Simulation summary

compound, space group, case, method, remark, result
La2CoCuO6, R-3, "neutral La-on-Co antisite, 40-atom cell", DFT-PBEsol, -, "avg. 1NN radial relaxation around the defect (+ outward, − inward) 0.303 Å; largest host-atom relaxation distance 0.345 Å"
SnSi13, #119, "neutral vacancy on the silicon sublattice (V_Si) (site 3 of 7), 28 atoms per supercell", DFT-r2SCAN, -, "avg. 1NN radial relaxation around the defect (+ outward, − inward) -0.161 Å; largest host-atom relaxation distance 1.101 Å"
SrCuMnSe3, #11, "neutral vacancy on the selenium sublattice (V_Se) (next to 3 Mn), 24 atoms per supercell", DFT-r2SCAN, -, "avg. 1NN radial relaxation around the defect (+ outward, − inward) 0.236 Å; largest host-atom relaxation distance 0.246 Å"
BaAgF5, P-1, "neutral F vacancy (site 3 of 5), 28-atom cell", DFT-r2SCAN, doubtful: a label or description may not fit the structure that was computed, "avg. 1NN radial relaxation around the defect (+ outward, − inward) 0.338 Å"